| formula | system | functional | remark | result |
|---|---|---|---|---|
| 1,3-CHD* → cyclo[CH2CHCHCHCHCH]* + H* on the Ru(10-15) surface | chd: 1,3-cyclohexadiene | optB88-vdW//rev-vdW-DF2 | the same calculation in rev-vdW-DF2 missed its lab check | transition-state energy relative to the adsorbed reactant 0.32 eV; Ea,app (from the gas-phase reactant) -2.65 eV |
| low-density amorphous structure of InGaZnO4 at 5.53 grams per cubic centimetre | O atom (bonded to 1 In, 1 Ga and 1 Zn; 2.74 Å from the defect) at an O vacancy (charge 0; the missing O was bonded to 1 In, 1 Ga and 2 Zn; nearest metals Ga at 1.6 Å, Zn at 1.8 Å, In at 2.2 Å, Zn at 2.6 Å and Ga at 3.5 Å) | DFT (r2SCAN) | such values missed their lab check; a learned potential made the glass; the sign means little, as η is near 1 | NQCC C_Q for ¹⁷O 4.33 MHz; quadrupolar asymmetry parameter ηQ 0.96 |